Computed values

Q: What does r²SCAN give for Zn7Ba2F18 (P-1)?
A: The elastic stiffness C45 is 1.4 GPa, the elastic stiffness C46 is 0.0 GPa and the elastic stiffness C56 is 0.7 GPa.

Q: What does r²SCAN give for Al2Mn (C2/c)?
A: The elastic stiffness C11 is 220 GPa, the elastic stiffness C12 is 41.1 GPa, the elastic stiffness C13 is 39.1 GPa, the elastic stiffness C22 is 201 GPa, the elastic stiffness C23 is 25.2 GPa and the elastic stiffness C33 is 239 GPa.